According to WC, NiAg3 [P4/nmm] (on the lattice of NiPt3) has a D(E) averaged from about 0.2 eV below to about 0.2 eV above EF of 0.617 states/eV per atom, a DOS spin polarization near EF of -41.57 % and a largest atomic spin magnetic moment of 0.385 μ_B. At the r²SCAN level, HgTi2C [R-3m] shows an atomic volume of 14.8 Å3/atom. According to mBEEF, ZnNi2Ti3 [P4/mmm] (+2.25% shear strain between [001] and [110]) has a computed energy gap of 0.00 eV. According to SevenNet-0 (machine-learned potential), AlK2F6 [P-3m1] has a min. optical phonon freq. at Γ (imag. as negative) of 84.19 cm⁻¹. At the MACE-MPA-0 (machine-learned potential) level, ZnGa2GeO6 [P4/mmm] shows a ΔEf of -0.91 eV/atom. According to PBEsol, GaNiZr [P6_3/mmc] has an atomic volume of 15.4 Å3/atom. According to HSE06, delafossite CuAlO2 [R-3m] (-1% uniaxial strain along [0001]) has a cell parameter a of 2.859 Å, a c-axis lattice parameter of 16.79 Å, a mass per unit volume of 5.138 g/cc, an average nearest-neighbor distance ⟨dNN⟩ of 1.862 Å, a minimum first-shell distance around Cu of 1.849 Å and a longest Cu bond length in the first coordination shell of 1.849 Å. Measurements on unstrained CuAlO2 (delafossite, R-3m) find a = 2.857, c = 16.939 Å. Measurements on unstrained CuAlO2 (rhombohedral, R-3m) find a density of 5.104 g/cm³ (X-ray). According to Stillinger-Weber (force field), Hg4ZnSeTe4 [I-4m2] has an atomic volume of 31.4 Å3/atom. According to HSE06, Ga5As2Sb3 [I-4m2] has a computed energy gap of 0.77 eV. At the rev-vdW-DF2 level, PtTaS2Se2 [Pm] shows a D(E) averaged from about 0.2 eV below to about 0.2 eV above EF of 0.524 states/eV per atom. At the r2SCAN+SOC level, AuAg2Pd4 [Immm] shows a computed energy gap of 0.00 eV. According to r2SCAN+D3(BJ), Mo2Re2S5TeSe2 [Pm] has a minimum first-shell distance around Mo of 2.384 Å and a longest Mo bond length in the first coordination shell of 2.732 Å. According to optB88-vdW, Co3CrLa2P4 [P-4m2] has a DOS spin polarization near EF of 15.32 % and a largest atomic spin magnetic moment of 2.458 μ_B. At the M06-SX level, TaI3Br [C2/m] shows a computed lowest direct bandgap of 1.301 eV. According to r²SCAN, CdBaSbF [P4/nmm] (remark: without LO-TO splitting) has a highest phonon wavenumber at q = 0 (without LO–TO splitting) of 230 cm⁻¹. At the BEEF-vdW level, PbGaMg4 [Imma] shows a D(E) averaged from about 0.4 eV below to about 0.4 eV above EF of 0.350 states/eV per atom. At the r2SCAN+D3(BJ) level, TiW3Se8 [P-6m2] shows a ΔEf of -0.74 eV/atom. According to PBEsol, RhCaO6Br [P312] (+1.2% biaxial strain in the (0001) plane) has an E(ε) − E(0) of 2.942 meV/atom and an average of the two in-plane principal stresses (tension taken as positive) of 3.249 GPa. At the rev-vdW-DF2 level, Cd2STe [Amm2] shows an atomic volume of 26.0 Å3/atom. At the r²SCAN level, Sc4AsSe3 [Cmmm] (-1.5% uniaxial strain along [010]) shows a D(E) averaged from about 0.2 eV below to about 0.2 eV above EF of 0.484 states/eV per atom, an E(ε) − E(0) of 2.941 meV/atom and a uniaxial normal stress (compression negative) of -3.054 GPa. At the optPBE-vdW level, Zr4SiN5 [R-3m] shows a D(E) averaged from about 0.2 eV below to about 0.2 eV above EF of 0.370 states/eV per atom. At the r²SCAN level, Hg5Se2Te3 [Immm] shows an atomic volume of 26.6 Å3/atom. At the rVV10 level, C4I4S3 [P-1] shows a ΔEf of 0.06 eV/atom. At the r²SCAN level, Sn4Cu [P3_121] shows a C33 of 74.91 GPa, a C44 of 11.29 GPa, a Poisson's ratio νH in the Hill approximation of 0.403, a speed of sound (longitudinal, polycrystalline) of 2.995 km s⁻¹, a shear sound speed (polycrystalline) of 1.210 km s⁻¹ and a ΘD (elastic) of 140.5 K. According to HISS, Ni14PtFe [Amm2] has a D(E) averaged from about 0.4 eV below to about 0.4 eV above EF of 0.273 states/eV per atom, a DOS spin polarization near EF of -18.88 % and a largest atomic spin magnetic moment of 3.428 μ_B. At the BLYP level, TiAl3-type Pd3Ta shows a D(E) averaged from about 0.2 eV below to about 0.2 eV above EF of 0.395 states/eV per atom and an average Fermi velocity of 5.116 10⁵ m/s. At the DD-RSH-CAM level, SnTa2O6 [C2/c] (-1.5% biaxial strain in the (010) plane) shows a computed energy gap of 3.46 eV. According to r2SCAN+rVV10, C6Cl4O2 [P2_1/c] (at 3 GPa) (remark: doubtful) has a conduction-band effective mass of 2.46 m_e. According to HISS, COSe [R3m] (at 4 GPa) has a computed energy gap of 4.81 eV. At the MACE-MPA-0 (machine-learned potential) level, CuCoRuTa [Pmmm] shows a min. optical phonon freq. at Γ (imag. as negative) of 111.3 cm⁻¹. According to PBEsol+SOC, IrO2 [P42/mnm] (+3.38% shear strain between [100] and [001]) has a D(E) averaged from about 0.2 eV below to about 0.2 eV above EF of 0.464 states/eV per atom. According to r²SCAN, nickel titanium oxide [R32] (R32 order with 88% unlike pairs) (remark: not the ground state) has a ΔEf of -2.48 eV/atom. As measured, NiTiO3 (R-3) has a formation enthalpy of -1201 kJ/mol (298 K).